Calculated properties

formula, case, functional, remark, "Hirshfeld spin population of Al, N↑ − N↓ [Bohr magnetons]", net spin moment [Bohr magnetons]
"Al adatom on freestanding perfect graphene, biaxially stretched by 2%", at the site where it adsorbs, r²SCAN+rVV10, the spin state depends on the k-mesh, 0.00, 0
single Al atom on free-standing monolayer 1H-WS2 with one S of the top layer substituted by O, landing site for approach from below, r²SCAN+rVV10, the spin state depends on the k-mesh, 0.00, 1